{"compound": "Cs2MnBr4Cl2", "space_group": "I4/mmm", "method": "r²SCAN+U+rVV10", "Cl 3p PDOS per atom integrated over occupied states": 5.5, "barycentre of the filled part of the Cl 3p band referenced to the valence band edge Ev [eV]": -2.19}
{"compound": "Y4UAs5", "space_group": "I4/m", "method": "r²SCAN", "As 4p PDOS per atom integrated over occupied states": 3.9, "EF-referenced center of mass of the occupied As 4p partial DOS [eV]": -2.71}